When Co2 Pd2 Pt1 (I4mm) is calculated with PET-OMat-S (machine-learned potential), the B_0 is 185 GPa.

When Cu1 Fe1 Pt6 (I4/mmm) is calculated with EAM (force field), the B_0 is 269 GPa.

We ran rVV10 on CdBiI (P21/m) and found that its B_0 is 20 GPa.

We ran MACE-MPA-0 (machine-learned potential) on LaCu3O4 (Pm-3n) and found that its B_0 is 152 GPa.

We ran PET-OMat-S (machine-learned potential) on Co4 Ga1 Hf3 (P4/mmm) and found that its B_0 is 146 GPa.

When Al4 Pt3 Ru1 (P4/mmm) is calculated with HSE, the B_0 is 212 GPa.

When Ge4SSe2Te (P2/m) is calculated with SevenNet-l3i5 (machine-learned potential), the B_0 is 53 GPa.

When Li1 Mg1 Pb1 Pd1 (F-43m) is calculated with HSE, the B_0 is 67 GPa.